An In atom (bonded to 5 O at 2.05 to 2.27 Å) in a-InZnO (In:Zn = 1:1) (pristine, quenched model 6) was studied in r2SCAN with semicore states (remark: such values missed their lab check, which had only other elements; a learned potential made the glass), where its C_Q(¹¹⁵In) equals -319 MHz.
Within r2SCAN with semicore states, an In atom (bonded to 6 O at 2.07 to 2.38 Å) in amorphous In-Ga oxide (In:Ga = 3:1) (defect-free, quenched sample 7) (remark: such values missed their lab check, which had only other elements; a learned potential made the glass) is found to have a C_Q(¹¹⁵In) of 222 MHz.
Within HSE06 on r2SCAN geometries, an In atom (bonded to 6 O; 3.94 Å from the defect) at an O vacancy with one H 2.7 Å away (charge -1; as H on metal; the missing O was bonded to 4 In; the metals nearest to the vacant site are In at 1.9 Å, In at 2.3 Å, In at 2.6 Å, In at 2.7 Å and In at 2.8 Å) in amorphous InGaZnO_x (In/Ga/Zn molar ratio 3/1/1) (remark: such values missed their lab check, which had only other elements; a learned potential made the glass; it may ionize in a larger cell; metals trap two of the electrons, and in HSE06 such forms are almost never as stable as charge +1) is found to have a C_Q(¹¹⁵In) of -198 MHz.
Within LAK on r2SCAN geometries, an In atom (bonded to 5 O; to 6 O without the defect; 2.36 Å from the defect) at an O vacancy (charge +2; the missing O was bonded to 4 In; nearest metals In at 2.4 Å, In at 2.4 Å, In at 2.5 Å, In at 2.6 Å and Zn at 3.7 Å) in amorphous In-Zn oxide (In:Zn = 5:1) (remark: such values missed their lab check, which had only other elements; a learned potential made the glass) is found to have a C_Q(¹¹⁵In) of 276 MHz.
Within LAK on r2SCAN geometries, an In atom (bonded to 4 O; 3.16 Å from the defect) at interstitial H (charge +1; as a hydroxyl; nearest metals Ga at 2.4 Å, Ga at 2.4 Å, Ga at 2.8 Å, Zn at 3.0 Å and Ga at 3.1 Å) in amorphous InGaZnO_x (In/Ga/Zn molar ratio 1/4/1) (remark: such values missed their lab check, which had only other elements; a learned potential made the glass) is found to have a C_Q(¹¹⁵In) of 233 MHz.
An In atom (bonded to 6 O at 2.12 to 2.32 Å) in amorphous InGaZnO_x (In/Ga/Zn molar ratio 2/3/1) (pristine, quenched model 5) was studied in LAK on r2SCAN geometries (remark: such values missed their lab check, which had only other elements; a learned potential made the glass), where its C_Q(¹¹⁵In) equals 197 MHz.
Within LAK on r2SCAN geometries, an In atom (with a share of the trapped electrons; neighbours O at 2.10, 2.19, 2.20 and 2.30 Å; nearest metal Zn at 2.87 Å; 1.86 Å from the defect) at an O vacancy (charge 0; the missing O was bonded to 1 In, 1 Ga and 2 Zn; nearest metals Zn at 1.8 Å, In at 1.9 Å, Zn at 1.9 Å, Ga at 2.5 Å and Zn at 3.4 Å) in amorphous InGaZnO_x (In/Ga/Zn molar ratio 1/1/2) (remark: such values missed their lab check, which had only other elements; a learned potential made the glass) is found to have a C_Q(¹¹⁵In) of -191 MHz and an asymmetry parameter η of the electric field gradient tensor of 0.12.
Within HSE06 on r2SCAN geometries, an In atom (with a share of the trapped electrons; neighbours O at 2.06, 2.21, 2.41 and 2.42 Å; nearest metal In at 2.85 Å; 2.13 Å from the defect) at an O vacancy with one H 2.1 Å away (charge -1; as H on metal; the missing O was bonded to 2 In, 1 Ga and 1 Zn; the metals nearest to the vacant site are In at 1.3 Å, In at 2.1 Å, Ga at 2.3 Å, Zn at 2.7 Å and Ga at 3.4 Å) in amorphous InGaZnO4 cooled from the melt at 3 K/ps (remark: such values missed their lab check, which had only other elements; a learned potential made the glass; metals trap two of the electrons, and in HSE06 such forms are almost never as stable as charge +1; the sign means little, as η is near 1) is found to have a C_Q(¹¹⁵In) of -368 MHz and an asymmetry parameter η of the electric field gradient tensor of 0.99.
An In atom (bonded to 6 O at 2.08 to 2.35 Å) in amorphous In-Ga-Zn oxide (In:Ga:Zn = 2:1:3) (defect-free, quenched sample 4) was studied in r2SCAN with semicore states (remark: such values missed their lab check, which had only other elements; a learned potential made the glass), where its C_Q(¹¹⁵In) equals 301 MHz.
Within r2SCAN, an In atom (bonded to 5 O; 3.50 Å from the defect) at an O vacancy with one H 2.1 Å away (charge -1; as H on metal; the missing O was bonded to 1 In and 2 Ga; the metals nearest to the vacant site are Ga at 1.4 Å, In at 1.7 Å, Ga at 2.5 Å, Ga at 3.4 Å and Ga at 3.4 Å) in a-InGaO (In:Ga = 1:1) (remark: such values missed their lab check, which had only other elements; a learned potential made the glass; the structure isn't a minimum in HSE06; metals trap two of the electrons, and in HSE06 such forms are almost never as stable as charge +1) is found to have a C_Q(¹¹⁵In) of 122 MHz and an asymmetry parameter η of the electric field gradient tensor of 0.54.
An In atom (bonded to 7 O; 3.02 Å from the defect) at interstitial H (charge -1; as a hydroxyl; nearest metals Ga at 2.3 Å, Ga at 2.5 Å, In at 2.5 Å, Ga at 2.9 Å and In at 3.0 Å) in amorphous In-Ga oxide (In:Ga = 1:2) was studied in HSE06 on r2SCAN geometries (remark: such values missed their lab check, which had only other elements; a learned potential made the glass; metals trap two of the electrons, and in HSE06 such forms are almost never as stable as charge +1; includes a lasting rearrangement of the glass), where its C_Q(¹¹⁵In) equals 254 MHz.
An In atom (bonded to 6 O; 3.55 Å from the defect) at an O vacancy with one H 2.0 Å away (charge -1; as H on metal; the missing O was bonded to 1 In, 1 Ga and 1 Zn; the metals nearest to the vacant site are Zn at 1.6 Å, Ga at 1.7 Å, In at 2.3 Å, Zn at 3.4 Å and In at 3.4 Å) in amorphous InGaZnO_x (In/Ga/Zn molar ratio 5/1/6) was studied in r2SCAN (remark: such values missed their lab check, which had only other elements; a learned potential made the glass; it may ionize in a larger cell; metals trap two of the electrons, and in HSE06 such forms are almost never as stable as charge +1), where its C_Q(¹¹⁵In) equals -301 MHz and its asymmetry parameter η of the electric field gradient tensor equals 0.77.
Within LAK on r2SCAN geometries, an In atom (bonded to 5 O at 2.07 to 2.22 Å) in a-InZnO (In:Zn = 1:2) (pristine, quenched model 6) (remark: such values missed their lab check, which had only other elements; a learned potential made the glass) is found to have a C_Q(¹¹⁵In) of 369 MHz.
An In atom (with a share of the trapped electrons; neighbours O at 2.18, 2.22 and 2.24 Å; H at 2.45 Å; nearest metal Zn at 2.98 Å; 1.72 Å from the defect) at an O vacancy holding one H (charge -1; as H on metal; the missing O was bonded to 2 In and 1 Zn; nearest metals In at 1.7 Å, Zn at 1.8 Å, In at 2.6 Å, Zn at 2.8 Å and In at 3.0 Å) in a-InZnO (In:Zn = 1:5) was studied in LAK on r2SCAN geometries (remark: such values missed their lab check, which had only other elements; a learned potential made the glass; it may ionize in a larger cell; metals trap two of the electrons, and in HSE06 such forms are almost never as stable as charge +1), where its C_Q(¹¹⁵In) equals -285 MHz and its asymmetry parameter η of the electric field gradient tensor equals 0.42.
An In atom (bonded to 5 O; 3.84 Å from the defect) at interstitial H (charge +1; as a hydroxyl; nearest metals In at 2.3 Å, Ga at 2.4 Å, Ga at 2.7 Å, In at 3.0 Å and In at 3.2 Å) in amorphous In-Ga oxide (In:Ga = 2:1) was studied in LAK on r2SCAN geometries (remark: such values missed their lab check, which had only other elements; a learned potential made the glass), where its C_Q(¹¹⁵In) equals 264 MHz.
An In atom (bonded to 5 O; to 6 O without the defect; 2.80 Å from the defect) at an O vacancy (charge +2; the missing O was bonded to 2 In, 1 Ga and 1 Zn; nearest metals Ga at 1.6 Å, Zn at 2.1 Å, In at 2.6 Å, In at 2.8 Å and Zn at 3.4 Å) in amorphous InGaZnO_x (In/Ga/Zn molar ratio 2/1/2) was studied in r2SCAN (remark: such values missed their lab check, which had only other elements; a learned potential made the glass; the sign means little, as η is near 1), where its C_Q(¹¹⁵In) equals -258 MHz and its asymmetry parameter η of the electric field gradient tensor equals 0.91.